Calculated properties

At the PBEsol on HSE06 geometries level, N$_{O}$–Ag$_{Zn}$ in wurtzite ZnO in P6$_{3}$mc, #186 (charge +2, spin 1, about Cs symmetry) (remark: such values missed their lab check; not corrected for spin contamination) shows a spin-spin contribution to the zero-field splitting D of 18024 MHz and an absolute value of the rhombic ZFS parameter E (spin-spin part) of 488 MHz.
According to DD-PBE0 on HSE06 geometries, N$_{O}$–B$_{Si}$ in Si$_{2}$N$_{2}$O in Cmc2$_{1}$, #36 (charge 0, spin 1, about C1 symmetry) (remark: such values missed their lab check; not corrected for spin contamination) has a spin-spin contribution to the zero-field splitting D of 45063 MHz and an absolute value of the rhombic ZFS parameter E (spin-spin part) of 155 MHz.
According to HSE06, V$_{Al}$–N$_{O}$ in theta-Al$_{2}$O$_{3}$ (charge -2, spin 1, on the Al site with 4 O at a mean 1.77 Å and the O site with 3 Al at a mean 1.83 Å, about Cs symmetry) (remark: such values missed their lab check; not corrected for spin contamination) has a spin-spin contribution to the zero-field splitting D of 47806 MHz and an absolute value of the rhombic ZFS parameter E (spin-spin part) of 408 MHz.